formula & system & method & remark & stable charge state across the Si0.75Ge0.25 band gap [e] \\
\hline
Si dangling bond (backed by three O) with added NH2 near the interface of SiO2 on Si0.75Ge0.25(110) strained to Si & 4.3 Å from interface 2 on the amorphous SiO2 side & r2SCAN meta-GGA & one site in one model; shallow levels aren't counted; a lower structure may be missing & 0.00 \\